Within r2SCAN+rVV10 with HSE06 band edges, the rhombohedral TlBiTe2(10-14)/orthorhombic Sr2PdO3(001) heterojunction is found to have a conduction band lineup (TlBiTe2 measured from Sr2PdO3) of -1.16 eV.
Within r2SCAN+rVV10 with dielectric-dependent hybrid r2SCAN band edges, F-43m AlAs(110) on Fd-3m Ge(110) (remark: this method missed its lab check) is found to have a conduction band lineup (AlAs measured from Ge) of 0.26 eV. As measured, the interface of Ge with AlAs has a conduction band offset of 0.55 eV (AlAs's edge is the higher, 300 K).
Within r2SCAN+rVV10 with HSE06 band edges, the cubic Si(100)/cubic Ge(100) heterojunction, fit 2 (remark: this method missed its lab check) is found to have a conduction band lineup (Si measured from Ge) of -0.46 eV. In the lab, the interface of Si with Ge shows a conduction band offset of 0.12 eV (Si's edge is the higher, 298 K, n-n heterojunction, Ge grown on cleaved Si, capacitance-voltage).
the chalcopyrite CuAlTe2(110)/tetragonal CuInSe2(110) heterojunction was studied in HSE (remark: this method missed its lab check), where its conduction band lineup (CuAlTe2 measured from CuInSe2) equals 1.71 eV.